DFT results

1. orthorhombic rubidium lithium zirconium telluride (Rb<sub>2</sub>Li<sub>2</sub>ZrTe<sub>4</sub>) (No. 21): CAM-B3LYP theoretical direct gap E<sub>g</sub>,dir 5.013 eV